ThGeSe (I4/mmm, no. 139), neutral germanium on the selenium site (Ge_Se), simulation box of 30 atoms / PBEsol (remark: doubtful) / D(E) averaged from about 0.4 eV below to about 0.4 eV above EF 0.301 states/eV per atom
ordered Si0.5Ge0.5 (Imm2, no. 44) / PBEsol0 / theoretical largest spacing between adjacent energy levels near the Fermi level 1.545 eV / theoretical HOMO-LUMO energy gap ΔEHL 1.545 eV; vs expt.: Si0.5Ge0.5 (alloy, amorphous): optical gap 1.45 eV (film, hydrogenated a-Si,Ge:H, about 50 at.% Ge, glow discharge, Tauc plot)
GeSi2N4 (P21/m), (010) surface, 7.4 Å film / PBEsol / ionisation energy 5.89 eV
Nb2Ta2C3 (R3m, no. 160), vanadium substituting for tantalum (3-fold site), 1 out of 8 / SevenNet-l3i5 (machine-learned potential) / substitution energy E_sub 0.31 eV
Ir3Hf, slab model of the (111) surface, t ≈ 9 Å, outermost Hf atoms replaced with V / PBE / D(E) averaged from about 0.2 eV below to about 0.2 eV above EF 1.135 states/eV per atom
(100) Cs2FI surface (P4/mbm, no. 127), film thickness 8.7 Å / PET-MAD-S 1.6 (machine-learned potential) / surface formation energy 0.14 J/m2
SnSi3 (Pmn21) / rVV10 / theoretical lowest direct band-gap energy E_dir 0.292 eV
In2GaLi3O6 (C2/m, no. 12) / PBEsol / average volume per atom 10.3 Å³ per atom
Sn3S2Se (P-3m1, no. 164), neutral sulfur on the selenium site (S_Se), simulation box of 24 atoms / HSE06 (remark: doubtful: the k-points may have missed a band edge, or a crossing of bands) / theoretical largest spacing between adjacent energy levels near the Fermi level 0.333 eV / theoretical HOMO-LUMO energy gap ΔEHL 0.333 eV
NiTiSi2 (Pmmn, no. 59) / LDA / D(E) averaged from about 0.2 eV below to about 0.2 eV above EF 0.343 states/eV per atom
ordered Mg0.5Zn0.5O (Cm, no. 8), -2% biaxial epitaxial strain on (10-10), i.e. {211} referred to the cubic parent cell / AM05 / theoretical largest spacing between adjacent energy levels near the Fermi level 1.577 eV / theoretical HOMO-LUMO energy gap ΔEHL 1.577 eV; vs expt.: Mg0.5Zn0.5O (alloy): band gap 4.5 eV (film, metastable solid solution)
ordered In0.8Al0.2As0.4Sb0.6 (Cm, no. 8), neutral vacant indium site (Va_In) (site 3 of 4), simulation box of 30 atoms / PBE (remark: doubtful) / net μ_spin per cell 0.349 μB / maximum atom-resolved spin moment 0.099 μB
(11-20) NiMnSeTe surface (P3m1, no. 156), film thickness 3.9 Å / r2SCAN (remark: doubtful) / theoretical electronic band gap 0.00 eV
(11-20) wurtzite LiCl surface, film thickness 13.7 Å / PBE+D3(BJ) (remark: doubtful: it includes the strain energy of another functional's geometry) / surface formation energy 0.37 J/m2
WMo2S4Se2 (P3m1) / rev-vdW-DF2 / cell parameter a 3.215 angstrom / c lattice constant 18.80 angstrom
ScInAl2O6 (R3), Cd substituting for Al (site 1 of 2), 1 in 8 / PBE / cell parameter a 5.212 angstrom / c lattice constant 13.78 angstrom / average nearest-neighbor distance at the 6-coordinate dopant site 2.237 angstrom / relative variation of the volume per atom 4.899 %